DFT results

an O vacancy in amorphous InGaZnO4 of low density (5.53 g/cm³) (168-atom sample no. 6) was studied in HSE06 + transition-state theory with r2SCAN prefactors (remark: a learned potential made the glass; not checked against measurements), where its activation energy of the defect's diffusivity at charge +2, 100 to 400 °C equals 1.31 eV and its log10 of the diffusion prefactor in cm²/s (charge +2, 100 to 400 °C) equals -1.7.